Compound & Symmetry & Theory & Remark & Computed minimum direct band gap [eV] \\
\hline
ErSiBO$_{5}$ & P2$_{1}$/c, monoclinic & DFT-HSE06 & 4f levels left out & 7.47 \\